{"formula": "Ru(0001) (clean surface)", "case": "inhibitor layer of acetic acid (bound by AcOH → C2H3O2* + ½ H2), lateral cell area 1.57 nm², 0.6 molecules per square nanometre", "xc": "r2SCAN+rVV10", "van der Waals footprint of the molecules as a fraction of the surface area": 0.10, "largest opening diameter [angstrom]": 11.1, "mean height of the topmost atoms of the molecules above the surface [angstrom]": 4.6}
{"formula": "Cu(111) (clean surface)", "case": "inhibitor layer of phenylphosphonic acid (bound by PhPO3H2 → PC6H6O3* + ½ H2), lateral cell area 1.48 nm², 0.7 molecules per square nanometre", "xc": "r2SCAN+rVV10", "van der Waals footprint of the molecules as a fraction of the surface area": 0.31, "largest opening diameter [angstrom]": 7.1, "mean height of the topmost atoms of the molecules above the surface [angstrom]": 4.5}
{"formula": "methylated amorphous SiO2 (a model of SiOCH), with 2.8 Si-CH3 and 1.4 OH per nm²", "case": "full inhibitor layer of (tert-butyl)(dimethylamino)dimethylsilane (bound by SiMe2(tBu)(NMe2) + H* → SiC6H15* + C2H7N), 1.45 nm² cell, 0.7 molecules per nm²", "xc": "r2SCAN+rVV10", "remark": "one more molecule would fit; one patch of a glass that a learned potential made; the slab may have a lower form", "van der Waals footprint of the molecules as a fraction of the surface area": 0.30, "largest opening diameter [angstrom]": 9.1, "mean height of the topmost atoms of the molecules above the surface [angstrom]": 4.2}
{"formula": "bare Mo(110)", "case": "inhibitor layer of bis(dimethylamino)dimethylsilane (bound by SiMe2(NMe2)2 → SiC6H17N2* + ½ H2), 1.54 nm² cell, 0.7 molecules per nm²", "xc": "r2SCAN+rVV10", "van der Waals footprint of the molecules as a fraction of the surface area": 0.35, "largest opening diameter [angstrom]": 7.2, "mean height of the topmost atoms of the molecules above the surface [angstrom]": 5.2}
{"formula": "W(110) (clean surface)", "case": "inhibitor layer of HCOOH (bound by HCOOH → CHO2* + ½ H2), lateral cell area 1.48 nm², 0.7 molecules per square nanometre", "xc": "r2SCAN+rVV10", "van der Waals footprint of the molecules as a fraction of the surface area": 0.10, "largest opening diameter [angstrom]": 10.7, "mean height of the topmost atoms of the molecules above the surface [angstrom]": 3.9}
{"formula": "hydroxylated (-111) surface of monoclinic ZrO2, with 4.5 bridging OH groups per nm²", "case": "inhibitor layer of acetic acid (bound by AcOH + OH* → C2H3O2* + H2O), lateral cell area 1.33 nm², 0.8 molecules per square nanometre", "xc": "r2SCAN+rVV10", "van der Waals footprint of the molecules as a fraction of the surface area": 0.12, "largest opening diameter [angstrom]": 9.8, "mean height of the topmost atoms of the molecules above the surface [angstrom]": 3.3}
{"formula": "OH-terminated amorphous Al2O3 (7.2 OH nm⁻²)", "case": "inhibitor layer of 1,2,4-triazole (bound by triazole + OH* → C2H2N3* + H2O), lateral cell area 1.11 nm², 0.9 molecules per square nanometre", "xc": "r2SCAN+rVV10", "remark": "one patch of a glass that a learned potential made; sensitive to the site; some protons have moved; the slab has a lower form", "van der Waals footprint of the molecules as a fraction of the surface area": 0.17, "largest opening diameter [angstrom]": 9.0, "mean height of the topmost atoms of the molecules above the surface [angstrom]": 2.3}
{"formula": "TiN (100), bare", "case": "inhibitor layer of ethanol (bound by EtOH → C2H5O* + ½ H2), lateral cell area 1.78 nm², 0.6 molecules per square nanometre", "xc": "r2SCAN+rVV10", "van der Waals footprint of the molecules as a fraction of the surface area": 0.11, "largest opening diameter [angstrom]": 13.2, "mean height of the topmost atoms of the molecules above the surface [angstrom]": 4.0}
{"formula": "Co(0001) (clean surface)", "case": "inhibitor layer of acetylacetone (enol) (bound by Hacac → C5H7O2* + ½ H2), lateral cell area 1.47 nm², 0.7 molecules per square nanometre", "xc": "r2SCAN+rVV10", "van der Waals footprint of the molecules as a fraction of the surface area": 0.25, "largest opening diameter [angstrom]": 8.0, "mean height of the topmost atoms of the molecules above the surface [angstrom]": 4.0}
{"formula": "OH-terminated amorphous HfO2 (6.7 OH nm⁻²)", "case": "inhibitor layer of (dimethylamino)trimethylsilane (bound by SiMe3(NMe2) + H* → SiC3H9* + C2H7N), lateral cell area 1.19 nm², 0.8 molecules per square nanometre", "xc": "r2SCAN+rVV10", "remark": "one patch of a glass that a learned potential made; sensitive to the site", "van der Waals footprint of the molecules as a fraction of the surface area": 0.25, "largest opening diameter [angstrom]": 9.0, "mean height of the topmost atoms of the molecules above the surface [angstrom]": 3.9}
{"formula": "CoSi2(111) (bare, Si-Co-Si termination)", "case": "inhibitor layer of butanethiol (bound by BuSH → C4H9S* + H*), lateral cell area 1.10 nm², 0.9 molecules per square nanometre", "xc": "r2SCAN+rVV10", "van der Waals footprint of the molecules as a fraction of the surface area": 0.33, "largest opening diameter [angstrom]": 6.3, "mean height of the topmost atoms of the molecules above the surface [angstrom]": 5.4}